| Crystal | Case | Functional | Remark | Result |
|---|---|---|---|---|
| amorphous InGaZnO4 with 6.9 OH per nm² | Si atom (in H8NSi3; bonded to 3 H and N; one of 2 alike) of reacted trisilylamine (split into H8NSi3 (on O) and H (on Ga)), coverage 0.86 per nm² | PBEsol ΔSCF on r2SCAN+rVV10 geometries | not checked against measurements; one small patch, and a learned potential made the glass; the surface is metastable, as it has a lower form; other products may be lower | Si 2p3/2 photoelectron binding-energy shift ΔEb, taking Si bonded to 3 H and N in gaseous SiH3(NSi2H6) as zero -1.26 eV |
| low-cristobalite SiO2 (101) facet terminated by single silanols at 4.9/nm² | C atom (in C8H21HfN2O2; bonded to 3 H and C; one of 2 alike) of the adsorbed product of the step O-Hf(NEtMe)3* + glycol → O-Hf(NEtMe)2(OCH2CH2OH)* + HNEtMe (earlier: Hf(NEtMe)4 binds at O-H and loses NEtMe as HNEtMe), surface concentration Γ = 0.61 nm⁻² | HSE06 ΔSCF on r2SCAN+rVV10 geometries | its lab check passed, but had no case like this; the product may have lower forms | C 1s binding energy (referenced to the vacuum level of the adsorbate-free surface, calibrated to one measured line) 289.91 eV |